monoclinic Mg<sub>2</sub>Ga<sub>3</sub>AlO<sub>8</sub> [C2/m]
functional: DFT (r2SCAN)
length of lattice vector a: 10.04 Å
lattice parameter b: 5.768 Å
lattice constant c: 5.845 Å